InGaSSe2 (Cc); DFT-LDA (remark: doubtful: it includes the strain energy of another functional's geometry); alloy formation enthalpy from the Imm2 parent compounds Ga2SSe2 and In2SSe2: -1.783 meV per atom